First-principles data

With DFT (r2SCAN), we obtain for Ca2Au7Ge (No. 115) a real permittivity ε′ at 633 nm of -8.9 and an Im(ε) at 633 nm of 11.
Calculations on Rb3Pm3ThSe8 (No. 166) with r2SCAN+rVV10 yield a closest Th–Se contact distance of 2.92 Å, a closest Pm–Se contact distance of 2.95 Å and a closest Rb–Se contact distance of 3.44 Å.
With DFT (r2SCAN), we obtain for Ta2Be (No. 140) a ΔEf of -0.19 eV atom⁻¹.
With DFT (r2SCAN), we obtain for MnPd2Cu2Au (Pmc21) a largest sphere-integrated spin magnetic moment of 4.11 Bohr magnetons and an E(best non-AM order) − E(best AM order) of -25 meV per magnetic atom.
With r2SCAN shifted to the HSE06 gap + SOC, we obtain for Bi3GaSe6 (No. 36) a n∞ of 4.05, a high-frequency dielectric constant ε∞ of 16.4, an index of refraction at 589 nm of 4.40, an optical birefringence (λ → ∞) of 0.238, a Δn at 589 nm of 0.168 and an absorption threshold for vertical transitions at α = 1 μm⁻¹ of 1.22 eV.
Calculations on YbPdAs (No. 189) with DFT (r2SCAN) yield a ΔEf of -1.15 eV atom⁻¹.
With DFT (r2SCAN), we obtain for Ni12Pd2Si7 (No. 174) an average Ni Bader charge of -0.24 e, an average Pd Bader charge of -0.31 e and an average Si Bader charge of 0.51 e.
With DFT (r2SCAN), we obtain for Fe2MnSn (No. 107) a largest sphere-integrated spin magnetic moment of 3.73 Bohr magnetons.
Calculations on AgAuBr2 (No. 12) with r2SCAN+rVV10 yield a closest Au–Br contact distance of 2.43 Å and a closest Ag–Br contact distance of 2.86 Å.
With DFT (r2SCAN), we obtain for TiTaNb4 (No. 12) an elastic stiffness C44 of 27.2 GPa, an elastic stiffness C55 of 28.5 GPa, an elastic stiffness C66 of 12.2 GPa, an elastic stiffness C15 of 17.3 GPa, an elastic stiffness C25 of 3.6 GPa and an elastic stiffness C35 of -15.5 GPa.
Calculations on La2AsS (No. 123) with r2SCAN+rVV10 yield an As-site Vzz of 0.69 ×10²¹ V/m², an asymmetry parameter of the electric field gradient at As of 0.00, an As quadrupolar coupling magnitude of 5.15 MHz, a max. NQR freq. (As) of 2.58 MHz, a S-site Vzz of -0.72 ×10²¹ V/m² and an asymmetry parameter of the electric field gradient at S of 0.00.
Calculations on NdPaSe4 (No. 12) with r2SCAN+rVV10 yield a b-axis electron effective mass of 2.6 m₀ and an electron mass parallel to the c-axis of 3.8 m₀.
Calculations on LaRh3As (I4mm) with DFT (r2SCAN) yield a closest Rh–As contact distance of 2.35 Å and a closest La–Rh contact distance of 3.03 Å.
With DFT (r2SCAN), we obtain for PtSnS (No. 198) an energy above the convex hull of 0.0 meV atom⁻¹, a cohesive energy Ec of 4.62 eV atom⁻¹, a theoretical density of 9.81 g/cm^3 and an E_form (SOC) of -0.641 eV atom⁻¹. Measurements on PtSnS (orthorhombic) find a density of 10.06 g/cm³ (X-ray density).
Calculations on La2NiPdO6 (No. 12) with r2SCAN+U yield a computed minimum direct energy gap of 1.78 eV.
With DFT (r2SCAN), we obtain for TiPt5Al (No. 123) a K0 of 217 GPa.
Calculations on GdAgS2 (No. 92) with DFT (r2SCAN) yield an effective hole mass parallel to the ab plane of 1.1 m₀ and a hole effective mass along the c axis of 2.7 m₀.
With DFT (r2SCAN), we obtain for TiPd2Pt (P4/mmm) (remark: metallic, and in good metals electrons carry most of the heat) an electronic part of the thermal conductivity at 300 K derived from the electrical resistivity via the W–F law of 65 W m-1 K-1, a bulk/shear modulus ratio of 2.09, a compressional wave velocity of 5.30 km s⁻¹, a shear sound velocity of 2.87 km s⁻¹, a Debye sound velocity vD of 3.20 km s⁻¹, a θ_Debye of 388 K and a minimal lattice thermal conductivity (k_min) of 1.0 W m-1 K-1.
With DFT (r2SCAN), we obtain for ZrZn4 (No. 74) a partial DOS of Zr 4d states at EF per eV and Zr atom of 1.20 and a partial DOS of Zn 3d states at EF per eV and Zn atom of 0.013.
Calculations on Ba2TbInS5 (No. 36) with r2SCAN+rVV10 shifted to the HSE06 gap yield a n∞ of 2.32, a high-frequency dielectric constant ε∞ of 5.38, an index of refraction at 589 nm of 2.44, an optical birefringence (λ → ∞) of 0.042, a Δn at 589 nm of 0.053 and an absorption threshold for vertical transitions at α = 1 μm⁻¹ of 2.81 eV.
With r2SCAN shifted to the HSE06 gap, we obtain for Na7Y2(P3O10)(P2O7)2 (No. 13) a refractive index at 589 nm in a direction 14° from the a axis of 1.56, a refractive index along the b axis at 589 nm of 1.57 and a RI at 589 nm (22° from the c axis) of 1.58.
With DFT (r2SCAN), we obtain for Ba2Mg2Al15 (No. 166) a number of interstitial electrons per formula unit of 0.04.
Calculations on ScPd3Au4 (No. 71) with DFT (r2SCAN) yield an average Sc Bader charge of 1.71 e, an average Pd Bader charge of -0.27 e and an average Au Bader charge of -0.23 e.
With hybrid DFT (HSE06), we obtain for Na2GdTbO4 (No. 119) (remark: 4f levels left out) a computed minimum direct energy gap of 5.53 eV.